DFT results

Q: What does rev-vdW-DF2 give for solid Ti(C8H9)(C7H7) (C8H9 has SMILES C=CCc1ccc[cH-]1, C7H7 has SMILES C1=CC=C[CH-]C=C1) (molecular crystal, space group P21/c, 4 formula units per primitive cell, hypothetical packing copied from the Zr analogue, an ordered model of a disordered crystal) (remark: this method missed its lab check on differences between like compounds; this functional's sublimation energies depend on the pseudopotentials)?
A: The energy of sublimation in the static-lattice approximation is 112.0 kJ/mol, the enthalpy of sublimation at 298 K, estimated as the static sublimation energy minus 2RT is 107.0 kJ/mol, the cohesive energy of the crystal relative to unrelaxed molecules is 116.5 kJ/mol and the conformational energy change from the in-crystal to the relaxed gas-phase geometry is -4.6 kJ/mol.

Task: estimate the r2SCAN-D4//rev-vdW-DF2 result for solid Rh(hfac)(C2H4)2 (molecular crystal, space group Pnma, 4 formula units per primitive cell) (remark: the same calculation in rev-vdW-DF2 missed its lab check on differences between like compounds).
Answer: energy of sublimation in the static-lattice approximation 91.5 kJ/mol, latent heat of sublimation at 298 K 86.0 kJ/mol and D4 dispersion contribution to the static sublimation energy 56.2 kJ/mol

Q: What does rev-vdW-DF2 give for solid Ga(iPr-amd)3 (molecular crystal, space group R3, 1 formula unit per primitive cell, hypothetical packing copied from the In analogue, an ordered model of a disordered crystal) (remark: this method missed its lab check on differences between like compounds; this functional's sublimation energies depend on the pseudopotentials)?
A: The energy of sublimation in the static-lattice approximation is 145.4 kJ/mol, the latent heat of sublimation at 298 K is 142.0 kJ/mol, the cohesive energy of the crystal relative to unrelaxed molecules is 151.0 kJ/mol and the conformational energy change from the in-crystal to the relaxed gas-phase geometry is -5.6 kJ/mol.

Task: estimate the PBE0-D4//rev-vdW-DF2 result for solid Zn(tmeda)(C3H9SeSi)2 (C3H9SeSi has SMILES C[Si](C)(C)[Se-]) (molecular crystal, space group P21/c, 4 formula units per primitive cell, an ordered model of a disordered crystal) (remark: the same calculation in rev-vdW-DF2 missed its lab check on differences between like compounds).
Answer: energy of sublimation in the static-lattice approximation 129.1 kJ/mol, enthalpy of sublimation at 298 K, estimated as the static sublimation energy minus 2RT 124.2 kJ/mol and D4 dispersion contribution to the static sublimation energy 118.8 kJ/mol

Task: estimate the PBE0-D4//rev-vdW-DF2 result for the sublimation 1/4 Zn4(C5H9O)4(Et)4(s) → ZnC7H14O(g) (C5H9O has SMILES [O-]C1CCCC1) (molecular crystal, space group P21, 2 formula units per primitive cell) (remark: the same calculation in rev-vdW-DF2 missed its lab check on differences between like compounds).
Answer: energy of sublimation in the static-lattice approximation 168.7 kJ/mol and enthalpy of sublimation at 298 K, estimated as the static sublimation energy minus 2RT 163.7 kJ/mol

Task: estimate the rev-vdW-DF2 result for the sublimation Rh2(C3H3N2)2(CO)4(s) → Rh2(C3H3N2)2(CO)4(g) (C3H3N2 has SMILES c1cn[n-]c1) (molecular crystal, space group Pnma, 4 formula units per primitive cell) (remark: this method missed its lab check on differences between like compounds; this functional's sublimation energies depend on the pseudopotentials).
Answer: energy of sublimation in the static-lattice approximation 105.4 kJ/mol, enthalpy of sublimation at 298 K, estimated as the static sublimation energy minus 2RT 100.4 kJ/mol, cohesive energy of the crystal relative to unrelaxed molecules 108.8 kJ/mol and conformational energy change from the in-crystal to the relaxed gas-phase geometry -3.4 kJ/mol

Task: estimate the PBE0-D4//rev-vdW-DF2 result for solid Ru(C11H16)(acac)2 (C11H16 has SMILES CC1=CCC2CC1CC=C2C) (molecular crystal, space group C2/c, 4 formula units per primitive cell) (remark: the same calculation in rev-vdW-DF2 missed its lab check on differences between like compounds).
Answer: energy of sublimation in the static-lattice approximation 109.4 kJ/mol, enthalpy of sublimation at 298 K, estimated as the static sublimation energy minus 2RT 104.4 kJ/mol and D4 dispersion contribution to the static sublimation energy 132.6 kJ/mol

Q: What does rev-vdW-DF2 give for solid In(C5H10NOS)(Et)2 (C5H10NOS has SMILES CCN(CC)C(=O)[S-]) (molecules joined by long bonds, space group P21/c, 4 formula units per primitive cell) (remark: this method missed its lab check on differences between like compounds; this functional's sublimation energies depend on the pseudopotentials)?
A: The energy of sublimation in the static-lattice approximation is 128.0 kJ/mol, the latent heat of sublimation at 298 K is 123.6 kJ/mol, the cohesive energy of the crystal relative to unrelaxed molecules is 159.4 kJ/mol and the conformational energy change from the in-crystal to the relaxed gas-phase geometry is -31.4 kJ/mol.

Q: What does r2SCAN+rVV10//rev-vdW-DF2 give for the sublimation 1/2 Ti2(C4H11N)4(NtBu)2Cl4(s) → TiC12Cl2H31N3(g) (C4H11N has SMILES CC(C)(C)N) (molecular crystal, space group P21/c, 2 formula units per primitive cell) (remark: the same calculation in rev-vdW-DF2 missed its lab check on differences between like compounds)?
A: The energy of sublimation in the static-lattice approximation is 187.0 kJ/mol and the enthalpy of sublimation at 298 K, estimated as the static sublimation energy minus 2RT is 182.1 kJ/mol.

Q: What does rev-vdW-DF2 give for solid Al(C2H6Te)Cl3 (C2H6Te has SMILES C[Te]C) (molecular crystal, space group Pbcm, 4 formula units per primitive cell) (remark: this method missed its lab check on differences between like compounds; this functional's sublimation energies depend on the pseudopotentials)?
A: The energy of sublimation in the static-lattice approximation is 105.2 kJ/mol, the latent heat of sublimation at 298 K is 99.6 kJ/mol, the cohesive energy of the crystal relative to unrelaxed molecules is 120.7 kJ/mol and the conformational energy change from the in-crystal to the relaxed gas-phase geometry is -15.5 kJ/mol.

Q: What does r2SCAN-D4//rev-vdW-DF2 give for solid Zr(C8H16NO)4 (C8H16NO has SMILES CC(C)N=C([O-])C(C)(C)C) (molecular crystal, space group Cc, 2 formula units per primitive cell) (remark: the same calculation in rev-vdW-DF2 missed its lab check on differences between like compounds)?
A: The energy of sublimation in the static-lattice approximation is 136.3 kJ/mol, the latent heat of sublimation at 298 K is 132.9 kJ/mol and the D4 dispersion contribution to the static sublimation energy is 104.4 kJ/mol.

Task: estimate the r2SCAN+rVV10//rev-vdW-DF2 result for the sublimation 1/2 Ga2(C2H7N2)2H4(s) → GaC2H9N2(g) (C2H7N2 has SMILES CN(C)[NH-]) (molecular crystal, space group Cc, 2 formula units per primitive cell) (remark: the same calculation in rev-vdW-DF2 missed its lab check on differences between like compounds).
Answer: energy of sublimation in the static-lattice approximation 153.8 kJ/mol and latent heat of sublimation at 298 K 146.4 kJ/mol

Q: What does rev-vdW-DF2 give for solid Zr(C6H10NO)2(NEt2)2 (C6H10NO has SMILES CN=C(C)C=C(C)[O-]) (molecular crystal, space group C2/c, 2 formula units per primitive cell) (remark: this method missed its lab check on differences between like compounds; this functional's sublimation energies depend on the pseudopotentials)?
A: The energy of sublimation in the static-lattice approximation is 134.1 kJ/mol, the enthalpy of sublimation at 298 K, estimated as the static sublimation energy minus 2RT is 129.2 kJ/mol, the cohesive energy of the crystal relative to unrelaxed molecules is 139.8 kJ/mol and the conformational energy change from the in-crystal to the relaxed gas-phase geometry is -5.7 kJ/mol.

Task: estimate the r2SCAN+rVV10//rev-vdW-DF2 result for solid Ru(C5H6ClO2)3 (C5H6ClO2 has SMILES CC(=O)C(Cl)=C(C)[O-]) (molecular crystal, space group C2/c, 2 formula units per primitive cell, hypothetical packing copied from the Fe analogue) (remark: the same calculation in rev-vdW-DF2 missed its lab check on differences between like compounds).
Answer: energy of sublimation in the static-lattice approximation 157.8 kJ/mol and enthalpy of sublimation at 298 K, estimated as the static sublimation energy minus 2RT 152.9 kJ/mol

Q: What does PBE0-D4//rev-vdW-DF2 give for solid Al(C14H26N3)(Et)2 (C14H26N3 has SMILES CC(C)(C)NCc1ccc(CNC(C)(C)C)[n-]1) (molecular crystal, space group P21/c, 4 formula units per primitive cell) (remark: the same calculation in rev-vdW-DF2 missed its lab check on differences between like compounds; the molecule's bonding changes as it leaves the crystal)?
A: The energy of sublimation in the static-lattice approximation is 127.2 kJ/mol, the enthalpy of sublimation at 298 K, estimated as the static sublimation energy minus 2RT is 122.3 kJ/mol and the D4 dispersion contribution to the static sublimation energy is 129.5 kJ/mol.

Task: estimate the rev-vdW-DF2 result for solid Ga(BH4)(Me)2 (molecular crystal, space group P212121, 4 formula units per primitive cell) (remark: this method missed its lab check on differences between like compounds; this functional's sublimation energies depend on the pseudopotentials).
Answer: energy of sublimation in the static-lattice approximation 64.0 kJ/mol, latent heat of sublimation at 298 K 57.7 kJ/mol, cohesive energy of the crystal relative to unrelaxed molecules 73.3 kJ/mol and conformational energy change from the in-crystal to the relaxed gas-phase geometry -9.2 kJ/mol

Q: What does r2SCAN-D4//rev-vdW-DF2 give for solid W(C4H6)(C5H5)(allyl) (C4H6 has SMILES C=CC=C) (molecular crystal, space group P21/c, 4 formula units per primitive cell, hypothetical packing copied from the Mo analogue) (remark: the same calculation in rev-vdW-DF2 missed its lab check on differences between like compounds)?
A: The energy of sublimation in the static-lattice approximation is 89.7 kJ/mol, the enthalpy of sublimation at 298 K, estimated as the static sublimation energy minus 2RT is 84.8 kJ/mol and the D4 dispersion contribution to the static sublimation energy is 58.3 kJ/mol.

Task: estimate the PBE0-D4//rev-vdW-DF2 result for solid Zr(C6H6NO)2(NMe2)2 (C6H6NO has SMILES Cc1cccc([O-])n1) (molecular crystal, space group P-1, 2 formula units per primitive cell, hypothetical packing copied from the Ti analogue) (remark: the same calculation in rev-vdW-DF2 missed its lab check on differences between like compounds).
Answer: energy of sublimation in the static-lattice approximation 116.6 kJ/mol, enthalpy of sublimation at 298 K, estimated as the static sublimation energy minus 2RT 111.7 kJ/mol and D4 dispersion contribution to the static sublimation energy 129.4 kJ/mol

Task: estimate the r2SCAN+rVV10//rev-vdW-DF2 result for the sublimation 1/2 Hf2(hmds)2(NMe2)4Cl2(s) → HfC10ClH30N3Si2(g) (molecular crystal, space group C2/c, 2 formula units per primitive cell) (remark: the same calculation in rev-vdW-DF2 missed its lab check on differences between like compounds).
Answer: energy of sublimation in the static-lattice approximation 125.1 kJ/mol and enthalpy of sublimation at 298 K, estimated as the static sublimation energy minus 2RT 120.1 kJ/mol

Task: estimate the r2SCAN+rVV10//rev-vdW-DF2 result for the sublimation Cu2(C9H19N2O)2(s) → Cu2(C9H19N2O)2(g) (C9H19N2O has SMILES CCOC(=NC(C)C)[N-]C(C)C) (molecular crystal, space group P21/c, 2 formula units per primitive cell) (remark: the same calculation in rev-vdW-DF2 missed its lab check on differences between like compounds).
Answer: energy of sublimation in the static-lattice approximation 161.7 kJ/mol and latent heat of sublimation at 298 K 157.6 kJ/mol

Q: What does rev-vdW-DF2 give for solid Ga(tBu)3 (molecular crystal, space group P21/c, 8 formula units per primitive cell, hypothetical packing copied from the Al analogue, an ordered model of a disordered crystal) (remark: this method missed its lab check on differences between like compounds; this functional's sublimation energies depend on the pseudopotentials)?
A: The energy of sublimation in the static-lattice approximation is 87.5 kJ/mol, the enthalpy of sublimation at 298 K, estimated as the static sublimation energy minus 2RT is 82.5 kJ/mol, the cohesive energy of the crystal relative to unrelaxed molecules is 92.3 kJ/mol and the conformational energy change from the in-crystal to the relaxed gas-phase geometry is -4.8 kJ/mol.

Q: What does r2SCAN+rVV10//rev-vdW-DF2 give for solid Ti(C12H26N2O2)(OiPr)2 (C12H26N2O2 has SMILES CN(CCN(C)CC(C)(C)[O-])CC(C)(C)[O-]) (molecular crystal, space group P-1, 2 formula units per primitive cell) (remark: the same calculation in rev-vdW-DF2 missed its lab check on differences between like compounds)?
A: The energy of sublimation in the static-lattice approximation is 129.0 kJ/mol and the enthalpy of sublimation at 298 K, estimated as the static sublimation energy minus 2RT is 124.0 kJ/mol.

Q: What does r2SCAN+rVV10//rev-vdW-DF2 give for the sublimation Ga2(NEt2)2H4(s) → Ga2(NEt2)2H4(g) (molecular crystal, space group P21/c, 2 formula units per primitive cell, hypothetical packing copied from the Al analogue) (remark: the same calculation in rev-vdW-DF2 missed its lab check on differences between like compounds)?
A: The energy of sublimation in the static-lattice approximation is 90.5 kJ/mol and the enthalpy of sublimation at 298 K, estimated as the static sublimation energy minus 2RT is 85.5 kJ/mol.

Task: estimate the rev-vdW-DF2 result for solid Hf(C11H19O2)4 (C11H19O2 has SMILES CC(C)C(=O)C=C([O-])CC(C)(C)C) (molecular crystal, space group C2/c, 2 formula units per primitive cell) (remark: this method missed its lab check on differences between like compounds; this functional's sublimation energies depend on the pseudopotentials).
Answer: energy of sublimation in the static-lattice approximation 202.8 kJ/mol, latent heat of sublimation at 298 K 200.6 kJ/mol, cohesive energy of the crystal relative to unrelaxed molecules 214.1 kJ/mol and conformational energy change from the in-crystal to the relaxed gas-phase geometry -11.3 kJ/mol

Q: What does rev-vdW-DF2 give for solid Hf(C13H21)(Me)3 (C13H21 has SMILES CC(C)(C)c1cc[c-](C(C)(C)C)c1) (molecular crystal, space group P21/c, 4 formula units per primitive cell) (remark: this method missed its lab check on differences between like compounds; this functional's sublimation energies depend on the pseudopotentials)?
A: The energy of sublimation in the static-lattice approximation is 101.9 kJ/mol, the enthalpy of sublimation at 298 K, estimated as the static sublimation energy minus 2RT is 96.9 kJ/mol, the cohesive energy of the crystal relative to unrelaxed molecules is 107.0 kJ/mol and the conformational energy change from the in-crystal to the relaxed gas-phase geometry is -5.1 kJ/mol.

Task: estimate the rev-vdW-DF2 result for solid Ru(C12H21O)(C5Me5) (C12H21O has SMILES C=C(C=C([O-])C(C)(C)C)C(C)(C)C) (molecular crystal, space group P212121, 4 formula units per primitive cell) (remark: this method missed its lab check on differences between like compounds; this functional's sublimation energies depend on the pseudopotentials).
Answer: energy of sublimation in the static-lattice approximation 124.3 kJ/mol, enthalpy of sublimation at 298 K, estimated as the static sublimation energy minus 2RT 119.4 kJ/mol, cohesive energy of the crystal relative to unrelaxed molecules 130.3 kJ/mol and conformational energy change from the in-crystal to the relaxed gas-phase geometry -5.9 kJ/mol

Q: What does r2SCAN+rVV10//rev-vdW-DF2 give for solid In(C11H24N3)3 (C11H24N3 has SMILES CCN(CC)C(=NC(C)C)[N-]C(C)C) (molecular crystal, space group C2/c, 2 formula units per primitive cell) (remark: the same calculation in rev-vdW-DF2 missed its lab check on differences between like compounds)?
A: The energy of sublimation in the static-lattice approximation is 171.8 kJ/mol and the enthalpy of sublimation at 298 K, estimated as the static sublimation energy minus 2RT is 166.8 kJ/mol.

Task: estimate the r2SCAN-D4//rev-vdW-DF2 result for solid C3H9B3Cl3N3 (SMILES CN1B(Cl)N(C)B(Cl)N(C)B1Cl) (molecular crystal, space group P-1, 4 formula units per primitive cell) (remark: the same calculation in rev-vdW-DF2 missed its lab check on differences between like compounds).
Answer: energy of sublimation in the static-lattice approximation 89.3 kJ/mol, latent heat of sublimation at 298 K 84.9 kJ/mol and D4 dispersion contribution to the static sublimation energy 55.6 kJ/mol

Task: estimate the r2SCAN+rVV10//rev-vdW-DF2 result for the sublimation Ag2(thd)2(PEt3)2(s) → Ag2(thd)2(PEt3)2(g) (molecular crystal, space group P-1, 2 formula units per primitive cell) (remark: the same calculation in rev-vdW-DF2 missed its lab check on differences between like compounds).
Answer: energy of sublimation in the static-lattice approximation 204.3 kJ/mol and enthalpy of sublimation at 298 K, estimated as the static sublimation energy minus 2RT 199.3 kJ/mol

Q: What does r2SCAN+rVV10//rev-vdW-DF2 give for solid Fe(C5H4SiMe3)2 (C5H4SiMe3 has SMILES C[Si](C)(C)c1cc[cH-]c1) (molecular crystal, space group P21/c, 2 formula units per primitive cell) (remark: the same calculation in rev-vdW-DF2 missed its lab check on differences between like compounds)?
A: The energy of sublimation in the static-lattice approximation is 118.7 kJ/mol and the enthalpy of sublimation at 298 K, estimated as the static sublimation energy minus 2RT is 113.7 kJ/mol.

Task: estimate the rev-vdW-DF2 result for the sublimation Mn2(CO)10(s) → Mn2(CO)10(g) (molecular crystal, space group C2/c, 2 formula units per primitive cell) (remark: this method missed its lab check on differences between like compounds; this functional's sublimation energies depend on the pseudopotentials).
Answer: energy of sublimation in the static-lattice approximation 83.6 kJ/mol, latent heat of sublimation at 298 K 78.8 kJ/mol, cohesive energy of the crystal relative to unrelaxed molecules 91.4 kJ/mol and conformational energy change from the in-crystal to the relaxed gas-phase geometry -7.8 kJ/mol

Task: estimate the r2SCAN+rVV10//rev-vdW-DF2 result for solid-phase Co(C₅H₅)₂ (molecular crystal, space group P21/c, 2 formula units per primitive cell, hypothetical packing copied from the Fe analogue) (remark: the same calculation in rev-vdW-DF2 missed its lab check on differences between like compounds).
Answer: energy of sublimation in the static-lattice approximation 87.1 kJ/mol and latent heat of sublimation at 298 K 81.6 kJ/mol